DFT (PBEsol) predicts that AgInC4N4 (P-43m, no. 215) (remark: doubtful) has an average electron effective mass of 2.50 m₀.
r2SCAN+D4 gives Rb2Li2ThO4 (C2/m, no. 12) an average electron effective mass of 0.53 m₀.
DFT (PBEsol) predicts that LiAlS2 (I-42d, no. 122) has an average electron effective mass of 0.43 m₀.
MS-B86bl gives InBN2 (P-4m2, no. 115) an average electron effective mass of 0.15 m₀.
r2SCAN meta-GGA predicts that RbKNb2O6 (I4mm, no. 107) (remark: doubtful) has an average electron effective mass of 0.44 m₀.
r2SCAN meta-GGA gives Na2SICl3Br2 (Fmm2, no. 42) an average electron effective mass of 0.42 m₀.
HSE06 hybrid DFT gives Na2MnSnS4 (I-4, no. 82) (remark: doubtful: it relaxed to a cell whose proportions differ from the given one's by over 8%) an average electron effective mass of 0.40 m₀.
PBEsol+D3 gives CaAuO2 (C2/m, no. 12) an average electron effective mass of 0.32 m₀.
EV93 predicts that Ba4Zn2Bi3P (Cm, no. 8) has an average electron effective mass of 0.80 m₀.
DFT (PBEsol) gives SrCa3S4 (P4/mmm) (remark: doubtful) an average electron effective mass of 0.40 m₀.
DFT (PBEsol) predicts that CsTlCu2Br2Cl2 (C2, no. 5) (remark: doubtful) has an average electron effective mass of 2.50 m₀.
EV93 predicts that ordered Al0.25Ga0.75Se (C2, no. 5) has an average electron effective mass of 0.27 m₀.
r2SCAN-L predicts that Y2OH4 (R-3m) has an average electron effective mass of 1.00 m₀.
PBEsol+D3 predicts that K2NaSbO4 (I-4, no. 82) has an average electron effective mass of 0.47 m₀.
HLE16 gives Ba2AlInO5 (Fmm2, no. 42) an average electron effective mass of 0.54 m₀.
DFT (PBEsol) predicts that MgZn3SeTe3 (R3m) has an average electron effective mass of 0.10 m₀.
r2SCAN meta-GGA predicts that MgZn2Se3 (P6_3mc, no. 186) has an average electron effective mass of 0.15 m₀.
DFT (PBEsol) predicts that MgHg2Zn2Se5 (I-4m2) has an average electron effective mass of 0.05 m₀.
LMBJ predicts that BaSe3 (Aea2, no. 41) has an average electron effective mass of 0.78 m₀.
r2SCAN meta-GGA predicts that Zn2Ga3InO8 (R-3m, no. 166) has an average electron effective mass of 0.25 m₀.
DFT (PBEsol) predicts that BaZnOTe (P6_3mc, no. 186) has an average electron effective mass of 0.18 m₀.
PBEsol+U gives CaTa2O6 (C2/m, no. 12) an average electron effective mass of 1.16 m₀.
PBEsol+D3(BJ) gives ordered KBr0.2I0.8 (I4/mmm, no. 139) an average electron effective mass of 0.34 m₀.
DFT-LDA predicts that ScAl4P5 (I-4, no. 82) (remark: doubtful) has an average electron effective mass of 0.60 m₀.
DFT (PBEsol) gives RbCd2BO3BrCl (R3, no. 146) an average electron effective mass of 0.48 m₀.
DFT (PBEsol) predicts that Zn2AlNO2 (Cmc2_1, no. 36) has an average electron effective mass of 0.25 m₀.
AK13 predicts that KAgNaIrH6 (F-43m) (remark: doubtful) has an average electron effective mass of 6.53 m₀.
HSE06 hybrid DFT gives CdHg2ZnTe4 (Amm2, no. 38) an average electron effective mass of 0.06 m₀.
BEEF-vdW predicts that LuHBr2 (P6_3/mmc, no. 194) has an average electron effective mass of 0.85 m₀.
GLLB-SC predicts that ordered Sn0.25Ge0.75S2 (P-4, no. 81) has an average electron effective mass of 0.58 m₀.
r2SCAN meta-GGA predicts that SrCaF2Br2 (P-1) has an average electron effective mass of 0.41 m₀.
r2SCAN+D4 gives NaICl2 (C2/c) an average electron effective mass of 0.95 m₀.